Crystal & Space group & System & Method & Result \\
\hline
CuSmSb$_2$(102) surface & P4/nmm, #129 & - & GGA-PBEsol & γ$_{surf}$ 0.88 J/m^2 \\
Sr2ScTaO6 & P21/c & gap: HSE06, wavelength: 1460, pitch: 656, height: 1168 & Meep, on r²SCAN with the gap of HSE06 & efficiency of one zone of a flat lens at a wavelength of 1460 nm 53.1 % \\